{"formula": "Al-doped HfO2/SiO2 on Si(001)", "case": "O atom (bonded to 2 Si at 1.62 Å with an angle of 152°; 3.3 Å from the defect's centre; 1.0 Å into the amorphous SiO2 from the Si/SiO2 interface at the channel's upper face) at a Si dangling bond (backed by three Si) (charge +1; 1.0 Å into the Si from the Si/SiO2 interface at the channel's upper face) in a stack", "xc": "HSE", "remark": "one small model of the interface", "IAO partial charge on O in the ground state [e]": -0.89}
{"formula": "amorphous SiO2 on the (010) surface of β-Ga2O3", "case": "O atom (bonded to 1 Si at 1.59 Å and 1 Ga at 1.82 Å with an angle of 157°; 1.0 Å into the β-Ga2O3 from the interface) in a stack", "xc": "HSE", "remark": "one small model of the interface", "IAO partial charge on O in the ground state [e]": -0.89}
{"formula": "SiO2/Si0.75Ge0.25(001) strained to Si", "case": "O atom (bonded to 2 Si at 1.63 to 1.64 Å with an angle of 146°; 2.6 Å from the defect's centre; 4.5 Å into the amorphous SiO2 from the interface) at an O vacancy (charge 0; 3.0 Å into the amorphous SiO2 from the interface) in a stack", "xc": "HSE", "remark": "one small model of the interface; the alloy is an ordered stand-in", "IAO partial charge on O in the ground state [e]": -0.92}
{"formula": "SiO2 on (110) silicon", "case": "O atom (bonded to 2 Si at 1.62 to 1.64 Å with an angle of 135°; 3.3 Å from the defect's centre; 0.5 Å into the amorphous SiO2 from the interface) at a Si dangling bond (backed by three Si, a centre of the Pb family) (charge +1; 1.3 Å into the Si from the interface) in a stack", "xc": "HSE", "remark": "one small model of the interface", "IAO partial charge on O in the ground state [e]": -0.89}
{"formula": "interface model of monoclinic HfO2(001) on a-SiO2", "case": "O atom (bonded to 2 Si at 1.63 to 1.64 Å with an angle of 134°; 5.4 Å from the defect's centre; 3.6 Å into the amorphous SiO2 from the interface) at an O vacancy (charge 0; 0.5 Å into the monoclinic HfO2 from the interface) in a stack", "xc": "HSE", "remark": "one small model of the interface", "IAO partial charge on O in the ground state [e]": -0.91}
{"formula": "amorphous SiO2 on an amorphous InGaZnO4 substrate", "case": "O atom (bonded to 1 Si at 1.63 Å, 1 Ga at 1.95 Å and 1 Zn at 1.98 Å; 0.2 Å into the amorphous InGaZnO4 from the interface) in a stack", "xc": "HSE", "remark": "one small model of the interface", "IAO partial charge on O in the ground state [e]": -0.96}
{"formula": "a-HfO2/1L-MoS2 heterostructure", "case": "O atom (bonded to 1 O at 1.46 Å and 2 Hf at 2.17 to 2.18 Å; 0.0 Å from the defect's centre; 1.8 Å into the amorphous HfO2 from the interface) at an O dangling bond (backed by two Hf) (charge +1; 1.8 Å into the amorphous HfO2 from the interface) in a stack", "xc": "HSE06 on HSE06+D3(BJ) geometries", "remark": "one small model of the interface", "IAO partial charge on O in the ground state [e]": -0.43}
{"formula": "Al2O3 on In0.5Ga0.5As(001) with cation termination", "case": "O atom (bonded to 3 Al at 1.74 to 1.87 Å; 5.4 Å into the amorphous Al2O3 from the interface) in a stack", "xc": "HSE", "remark": "one small model of the interface; the alloy is an ordered stand-in", "IAO partial charge on O in the ground state [e]": -0.90}
{"formula": "Al2O3 on Si(001)", "case": "O atom (bonded to 3 Al at 1.75 to 2.10 Å; 6.9 Å into the amorphous Al2O3 from the interface) in a stack", "xc": "HSE", "remark": "one small model of the interface", "IAO partial charge on O in the ground state [e]": -0.88}
{"formula": "amorphous Al2O3 on an amorphous SiO2 substrate", "case": "O atom (bonded to 3 Al at 1.78 to 1.89 Å; 5.5 Å into the amorphous Al2O3 from the interface) in a stack", "xc": "HSE", "remark": "one small model of the interface", "IAO partial charge on O in the ground state [e]": -0.88}
{"formula": "Al2SiO5 layer on the (0001) surface of GaN", "case": "O atom (bonded to 2 Al at 1.82 to 1.83 Å and 1 Ga at 1.90 Å; 0.9 Å into the amorphous Al2SiO5 from the interface at the Ga face (0001) of GaN) in a stack", "xc": "HSE", "remark": "one small model of the interface", "IAO partial charge on O in the ground state [e]": -0.84}
{"formula": "amorphous Al2O3 on amorphous InGaZn4O7", "case": "O atom (bonded to 3 Al at 1.77 to 1.85 Å; 1.6 Å into the amorphous Al2O3 from the interface) in a stack", "xc": "HSE", "remark": "one small model of the interface", "IAO partial charge on O in the ground state [e]": -0.91}
{"formula": "amorphous Al2O3 on an amorphous InGa3Zn2O8 substrate", "case": "O atom (bonded to 4 Al at 1.87 to 2.25 Å; 2.5 Å into the amorphous Al2O3 from the interface) in a stack", "xc": "HSE", "remark": "one small model of the interface", "IAO partial charge on O in the ground state [e]": -0.86}
{"formula": "amorphous ZrO2 on amorphous Al2O3", "case": "O atom (bonded to 3 Zr at 2.06 to 2.12 Å; 4.9 Å from the defect's centre; 4.0 Å into the amorphous ZrO2 from the interface) at an O vacancy (charge 0; 0.3 Å into the amorphous Al2O3 from the interface) in a stack", "xc": "HSE", "remark": "one small model of the interface", "IAO partial charge on O in the ground state [e]": -0.78}
{"formula": "amorphous Al2O3 on monolayer WSe2", "case": "O atom (bonded to 2 Al at 1.68 Å with an angle of 119°; 2.0 Å into the amorphous Al2O3 from the interface) in a stack", "xc": "HSE06 on HSE06+D3(BJ) geometries", "remark": "one small model of the interface", "IAO partial charge on O in the ground state [e]": -0.94}
{"formula": "amorphous Al2O3 on amorphous In3GaZn2O8", "case": "O atom (bonded to 2 Al at 1.79 to 1.80 Å, 1 Zn at 2.02 Å and 1 In at 2.41 Å; 3.2 Å from the defect's centre; 0.7 Å into the amorphous In3GaZn2O8 from the interface) at an O vacancy with added NH (charge +3; spin moment 1 μB; 1.0 Å into the amorphous In3GaZn2O8 from the interface) in a stack", "xc": "HSE", "remark": "one small model of the interface; includes a wider rearrangement of the stack; atoms move off their sites", "IAO partial charge on O in the ground state [e]": -0.96}
{"formula": "Si(001)/SiO2/Al2O3 stack", "case": "O atom (bonded to 2 Si at 1.59 to 1.61 Å with an angle of 148°; 1.6 Å into the amorphous SiO2 from the Si/SiO2 interface at the channel's lower face) in a stack", "xc": "HSE", "remark": "one small model of the interface", "IAO partial charge on O in the ground state [e]": -0.94}
{"formula": "atomistic model 4 of SiO2 on the basal planes of 4H-SiC", "case": "added O atom (bonded to 1 H at 0.96 Å and 1 C at 1.40 Å with an angle of 110°; 0.5 Å into the amorphous SiO2 from the interface at the Si face (0001) of 4H-SiC) at a C dangling bond (backed by three C, a C on a Si site of the top layer) with added OH (charge 0; 0.2 Å into the amorphous SiO2 from the interface at the Si face (0001) of 4H-SiC) in a stack", "xc": "HSE", "remark": "one small model of the interface", "IAO partial charge on O in the ground state [e]": -0.55}
{"formula": "amorphous HfO2 on an amorphous InGa3Zn2O8 substrate", "case": "O atom (bonded to 3 Ga at 1.89 to 2.21 Å and 1 In at 2.19 Å; 6.1 Å into the amorphous InGa3Zn2O8 from the interface) in a stack", "xc": "HSE", "remark": "one small model of the interface", "IAO partial charge on O in the ground state [e]": -0.78}
{"formula": "ZnO(11-20) capped with amorphous Al2O3", "case": "O atom (bonded to 3 Al at 1.82 to 1.89 Å; 1.9 Å into the amorphous Al2O3 from the interface) in a stack", "xc": "HSE", "remark": "one small model of the interface", "IAO partial charge on O in the ground state [e]": -0.91}
{"formula": "Hf0.5Zr0.5O2/SiO2 on Si(001)", "case": "O atom (bonded to 2 Si at 1.61 to 1.64 Å with an angle of 147°; 2.6 Å into the amorphous SiO2 from the Si/SiO2 interface at the channel's lower face) in a stack", "xc": "HSE", "remark": "one small model of the interface", "IAO partial charge on O in the ground state [e]": -0.92}
{"formula": "amorphous HfO2 on amorphous InGaZn4O7", "case": "O atom (bonded to 3 Zn at 1.96 to 2.09 Å and 1 Hf at 2.21 Å; 1.5 Å into the amorphous InGaZn4O7 from the interface) in a stack", "xc": "HSE", "remark": "one small model of the interface", "IAO partial charge on O in the ground state [e]": -1.25}